CaGeO3 (I41/a): theory against experiment

### Longitudinal speed of sound
| source | value | notes |
|---|---|---|
| r2SCAN | 7.04 km/s | calculated |
| expt. | 6.97 km/s | garnet (tetragonal) |

### Transverse speed of sound
| source | value | notes |
|---|---|---|
| r2SCAN | 3.9 km/s | calculated |
| expt. | 3.91 km/s | garnet, polycrystal, sample density 4.35 g/cm3 |

### Bulk modulus
| source | value | notes |
|---|---|---|
| r2SCAN | 129 GPa | calculated |
| expt. | 124 GPa | garnet |

### Density
| source | value | notes |
|---|---|---|
| r2SCAN | 4.41 g/cm³ | calculated |
| r²SCANh | 4.44 g/cm³ | calculated |
| HSE06 | 4.39 g/cm³ | calculated |
| expt. | 4.44 g/cm³ | garnet |